[DFT-r2SCAN] (11-20) NiSrH6 surface (space group No. 166), film thickness 7.0 Å: electron affinity = 3.46 eV
[v2-sregTM] (100) Y3CBi surface (space group No. 127), film thickness 10.3 Å: work function = 2.95 eV
[DFT-PBEsol] Pd3PtSr2Si4 (space group No. 21), silver-for-palladium substitution (4-fold site), 1 of 9 replaced: substitution energy = 1.31 eV
[DFT-HSE06] ZrScN2 (space group No. 123): density of states within about 0.2 eV of the Fermi level = 0.180 states/eV per atom, mean Fermi velocity = 10.44 10⁵ m/s
[DFT-r2SCAN] ZnAgHfMg (space group No. 216): volume = 17.8 Å³/atom
[TASK] ReSTe (space group P-1), sheet, 2 layers: electron affinity = 3.85 eV
[PET-OMat-S (machine-learned potential)] (100) Au3Mn surface (space group No. 139), film thickness 4.0 Å: surface energy = 0.97 J/m2
[DFT-HSE06] (110) Sn4CdTe5 surface (space group No. 79), film thickness 20.9 Å: ionization potential = 4.46 eV
[DFT (LDA)] (11-20) AlNb4C2P surface (space group No. 187), film thickness 6.4 Å: work function = 3.73 eV
[r2SCAN+D3(BJ)] (110) Cu4As surface (space group No. 87), film thickness 8.2 Å: density of states within about 0.2 eV of the Fermi level = 0.326 states/eV per atom
[SOGGA11] chalcopyrite-type SnZnSb2, beryllium-for-zinc substitution, 1 of 8 replaced (remark: doubtful: it includes the strain energy of another functional's geometry): substitution energy = -0.09 eV
[HISS] In3Hg2Ag3Te2Se6 (space group No. 1): volume = 29.5 Å³/atom
[DFT-r2SCAN] Li2InSbSe4 (space group I-4m2), (100) surface, 5.6 Å film: ionization potential = 5.05 eV
[HISS] (100) Ga4NPAs2 surface (space group No. 121), film thickness 5.3 Å: electron affinity = 4.29 eV
[DFT-PBEsol] NiCaGe (space group No. 129): density of states within about 0.2 eV of the Fermi level = 0.716 states/eV per atom
[r2SCAN+D3(BJ)] (001) SnInCu2 surface (space group No. 59), film thickness 14.3 Å: computed band gap = 0.00 eV
[rVV10] In3Se4 (space group No. 166), rhenium-for-indium substitution (3-fold site), 1 of 12 replaced: lattice constant a = 4.100 Å, lattice constant c = 37.68 Å, mean distance from the doped site to its 3 nearest neighbours = 2.515 Å, change in volume per atom = -1.351 %
[PBEsol+DMFT] VMg3O4 (space group No. 13), neutral antisite vanadium on the magnesium sublattice (site 2 of 3), calculated in a cell of 32 atoms: largest lasting moment of a d shell in the paramagnet = 2.902 μB, largest instantaneous moment of a d shell = 2.981 μB
[DFT (LDA)] BiLa3O (space group No. 166), hydrogen-for-oxygen substitution, 1 of 9 replaced (remark: doubtful: it includes the strain energy of another functional's geometry): substitution energy = 5.26 eV
[DFT-r2SCAN] (100) Au6PdMg surface (space group No. 139), film thickness 4.0 Å: mean distance to the nearest neighbour = 2.777 Å, distance between the film's outermost nuclei = 2.091 Å, shortest distance between two atoms = 2.650 Å
[DFT-HSE06] Sn3Ge3Si (space group No. 8), neutral missing tin atom (site 4 of 6), 42-atom supercell, referenced to the pure elements (remark: doubtful: it includes the strain energy of another functional's geometry): formation energy = 1.87 eV
[DFT (LDA)] (100) NbTi2Ge2 surface (space group No. 127), film thickness 6.8 Å: work function = 4.32 eV
[PBEsol+D3(BJ)-ATM] (10-10) SnPtU surface (space group No. 189), film thickness 12.6 Å (remark: doubtful: the result may have an error that comes from the set-up or the analysis): largest spin moment on one atom = 2.346 μB
[SevenNet-l3i5 (machine-learned potential)] CdLiKO2 (space group No. 12): volume = 16.1 Å³/atom